compound & system & functional & remark & thermodynamic transition level ε(+1/-1) relative to the 4H-SiC valence band maximum [eV] \\
\hline
Sb-on-Si substitutional center near the interface of SiO2 with the polar basal planes of 4H-SiC & SiO2 on carbon-face (000-1) 4H-SiC, site in the SiC 1.3 Å away from interface 2, with 4 nearest-neighbour C & HISS & one site in one model; includes a wider rearrangement of the stack; not converged with the cell's size; the same calculation in HSE06 missed its lab check & 2.67 \\